DFT results

SevenNet-0 (machine-learned potential) predicts that Ti6Ni2N (C2/m) has an E_form of -0.66 eV per atom.
rev-vdW-DF2 gives a two-dimensional crystal of MoTe4Zr (Cm, No. 8) (layer count 1) (remark: doubtful: it includes the strain energy of another functional's geometry) an E_form of -0.32 eV per atom.
HSE06 hybrid DFT gives Ba2MgO6Se (Fm-3m, No. 225) an E_form of -2.06 eV per atom.
rVV10 gives AgAuCaSr (F-43m, No. 216) (remark: doubtful: it includes the strain energy of another functional's geometry) an E_form of -0.57 eV per atom.